hexagonal Co6MnMo in P-6m2 was studied in MACE-MPA-0 (machine-learned potential), where its bulk modulus equals 180 GPa.

cubic Cu5Ti in F-43m was studied in EAM (force field), where its bulk modulus equals 107 GPa.

Within SevenNet-l3i5 (machine-learned potential), FeCo2Rh in I-4m2 is found to have a bulk modulus of 172 GPa.

tetragonal Ru4MnGe3 in I4/mmm was studied in DFT (PBEsol), where its bulk modulus equals 243 GPa.

tetragonal Pd3Ir4V in I4/mmm was studied in hybrid DFT (HSE06), where its bulk modulus equals 288 GPa.

Within PET-OMat-S (machine-learned potential), tetragonal Mn5WTi4 in P4/mmm is found to have a bulk modulus of 179 GPa.

Within DFT (r2SCAN), tetragonal Ni4Rh in I4/mmm is found to have a bulk modulus of 223 GPa.

tetragonal InCu2Gd2 in P4/mbm was studied in DFT (r2SCAN), where its bulk modulus equals 75 GPa.

cubic UGe3 in Pm-3m was studied in rVV10, where its bulk modulus equals 98 GPa.

Sr2CdGeN in P21/m was studied in hybrid DFT (HSE06), where its bulk modulus equals 47 GPa.

Within PET-OMAD-S (machine-learned potential), hexagonal Pb3Ir2RuSc3 in P-62m is found to have a bulk modulus of 122 GPa.

CsCrO2 in Fd-3m was studied in MACE-MPA-0 (machine-learned potential), where its bulk modulus equals 69 GPa.

monoclinic CoCu4Si2S7 in C2 was studied in MACE-MPA-0 (machine-learned potential) (remark: not the ground state), where its bulk modulus equals 73 GPa.

Within MACE-MPA-0 (machine-learned potential), monoclinic InOsO4 in P21/c is found to have a bulk modulus of 170 GPa.

Within DFT (PBEsol), chalcopyrite TlAgTe2 is found to have a bulk modulus of 41 GPa.

Within DFT (r2SCAN), rhombohedral GaCu2AuHf4 in R-3m is found to have a bulk modulus of 142 GPa.

rhombohedral PdBa2Te in R-3m was studied in DFT (LDA), where its bulk modulus equals 37 GPa.

Mg2YSbO6 in R3 was studied in DFT (PBEsol), where its bulk modulus equals 146 GPa.

cubic PtNiNb6 in Pm-3 was studied in hybrid DFT (HSE06), where its bulk modulus equals 212 GPa.

rhombohedral Bi3Zn2Mg2Rb in R-3m was studied in PET-MAD-S 1.6 (machine-learned potential), where its bulk modulus equals 28 GPa.

trigonal PbSrTeO6 in P312 was studied in MACE-MPA-0 (machine-learned potential), where its bulk modulus equals 79 GPa.

Within MACE-MPA-0 (machine-learned potential), rhombohedral Ru12YB6 in R-3m is found to have a bulk modulus of 243 GPa.

Within PET-MAD-S 1.6 (machine-learned potential), triclinic Mg4SeSTe2 in P1 is found to have a bulk modulus of 43 GPa.

rhombohedral CdPb4S2Se3 in R-3m (at the lattice parameters of Pb4MgS2Se3) was studied in DFT (r2SCAN), where its bulk modulus equals 61 GPa.

Within DFT (PBEsol), NaCrS2 in P-3m1 is found to have a bulk modulus of 65 GPa.

Mg6TiSe8 in Fm-3m was studied in DFT (PBEsol), where its bulk modulus equals 56 GPa.

Within DFT (PBEsol), tetragonal Cu6CaGe2 in P4/mmm is found to have a bulk modulus of 107 GPa.

rhombohedral SrSiF in R-3m was studied in DFT (LDA), where its bulk modulus equals 74 GPa.

tetragonal ordered NbW0.2Mo0.8 in P4/mmm was studied in DFT (PBEsol), where its bulk modulus equals 236 GPa.

Within PET-OMat-S (machine-learned potential), PdCo3GeSi3 in R3 is found to have a bulk modulus of 182 GPa.

Within PET-OMat-S (machine-learned potential), tetragonal Sn2MoO6 in P42/mnm is found to have a bulk modulus of 186 GPa.

rhombohedral BiRbS2 in R3m was studied in PET-OMat-S (machine-learned potential), where its bulk modulus equals 36 GPa.